{"compound": "gaseous Ta(NtBu)(NEtMe)", "system": "name: (tert-butylimido)(ethylmethylamido)tantalum", "method": "ωB97X-D3(BJ)", "shortest center-to-ligand Ta-N distance [Å]": 1.743, "maximum centre-to-ligand Ta–N distance [Å]": 1.941, "angle N-Ta-N [°]": 107}
{"compound": "gaseous Ta(NtBu)(NH2)3", "method": "PBE0-D3(BJ)", "shortest Ta-N distance, centre to ligand [Å]": 1.761, "upper end of the range of central Ta to ligand N distances [Å]": 1.991, "IAO partial charge of the central Ta atom [e]": 1.47, "Bader charge of the central Ta atom [e]": 2.61}
{"compound": "gaseous Ta(NtBu)(NMe2)2", "system": "name: (tert-butylimido)bis(dimethylamido)tantalum", "method": "ωB97X-D3(BJ)", "shortest center-to-ligand Ta-N distance [Å]": 1.770, "maximum centre-to-ligand Ta–N distance [Å]": 2.004, "N-Ta-N bond angle (min.) [°]": 114, "largest angle subtended at Ta by two N atoms [°]": 132}
{"compound": "TaN", "space_group": "P-6m2, no. 187", "system": "WC structure, uniaxial tensile stress along [0001] superimposed on a constant 8 GPa hydrostatic pressure, stress and strain measured from the pressurized state", "method": "r²SCAN", "remark": "past the first instability in r2SCAN", "minimum Ta–N distance at maximum stress among atoms that are neighbors in the unstrained crystal [Å]": 2.51, "maximum Ta–N bond length at peak stress (bonds as defined in the unstrained crystal) [Å]": 2.51}